At the r2SCAN level, Hf₂Sn₂S₅Se₃ (#6) (remark: doubtful: it includes the strain energy of another functional's geometry) shows a heat of formation of -1.08 eV/atom.
At the r2SCAN level, fergusonite LuNbO4 (C2/c) shows a heat of formation of -3.43 eV/atom.
At the r²SCAN+D3(BJ) level, Ba₃Au₄ (#71) (remark: doubtful: it includes the strain energy of another functional's geometry) shows a heat of formation of -0.77 eV/atom.
At the r²SCAN+SOC level, Ti₈C₃P₂N₃ (#164) shows a heat of formation of -1.42 eV/atom.
At the r²SCAN+D3(BJ) level, TaCl3Br (C2/m) shows a heat of formation of -1.51 eV/atom.
At the MS2 level, CaRuO₃ (#63) (remark: doubtful: it includes the strain energy of another functional's geometry) shows a heat of formation of -1.97 eV/atom.
At the PET-OMAD-S (machine-learned potential) level, NaICl2 (P63/mmc) shows a heat of formation of -1.05 eV/atom.
At the r2SCAN level, Al₂Ga₂PAs₂Sb (#1) shows a heat of formation of -0.46 eV/atom.
At the GAM level, FeCoPd4 (P4/mmm) (remark: doubtful: it includes the strain energy of another functional's geometry) shows a heat of formation of -0.05 eV/atom.
According to PBEsol, TaMo₂N₃ (#162) has a heat of formation of -0.78 eV/atom.
According to rVV10, Ti₂ZrMoSe₈ (#12) has a heat of formation of -0.93 eV/atom.
At the TM level, Mg₂YAu₂ (#139) (remark: doubtful: it includes the strain energy of another functional's geometry) shows a heat of formation of -0.51 eV/atom.